In2Ga2Sb3As in No. 156 was studied in optB86b-vdW, where its computed band gap equals 0.00 eV.